Crystal, System, Method, Remark, "log₁₀ of the uptake selectivity ratio, WC(0001) over SiO2, at 250 °C", "log₁₀ of the uptake selectivity ratio, WC(0001) over SiO2, at 400 °C", "log₁₀ of the uptake selectivity ratio, WC(0001) over SiO2, at 550 °C"
"bare WC(0001), ending in W versus amorphous SiO2 with 4.1 OH per nm²", "initial uptake of MoCl5 with no inhibitor, precursor partial pressure 10 Pa", transition-state theory on r2SCAN+rVV10 (no better than guessing on published processes), "this method missed its lab check on sticking probabilities; first steps on ideal surfaces, not a film's selectivity; one patch of a glass that a learned potential made; the slab has a lower form; this approach missed its lab check on selectivity; uptake on SiO2 may be too low; uptake on WC(0001) may be too high", 1, 1.8, 2.2